Simulation summary

Ga₈SbAs₇ (F4̄3m) / r²SCAN's bands fitted to HSE06's (with spin-orbit coupling) / E_CBM − E_VBM of the bands used (HSE06+SOC) 0.83 eV